Computed values

Within DFT (r2SCAN), tetragonal Sn3Ge3Se5Te (space group No. 99) (-0.8% (001) biaxial strain) is found to have a calculated direct gap E_g,dir of 0.428 eV.
Within DFT (r2SCAN), trigonal CrMgRbF6 (space group No. 149) is found to have a single-crystal elastic constant C44 of 16.47 GPa, a maximum local spin moment of 2.852 μB, a Poisson's ratio ν_H in the Hill approximation of 0.310, a longitudinal wave speed c_L in a polycrystal of 4.572 km s⁻¹, a transverse wave speed c_T in a polycrystalline solid of 2.398 km s⁻¹ and a Debye temperature from elastic constants of 317.3 K.
Within PET-OMat-S (machine-learned potential), rhombohedral Re6Fe7 (space group No. 166) (remark: without LO-TO splitting) is found to have an ω_max(Γ) of 377 cm⁻¹.
Within rVV10, tetragonal U2NBiTe2 (space group No. 115) is found to have a V/N of 26.3 Å^3/atom.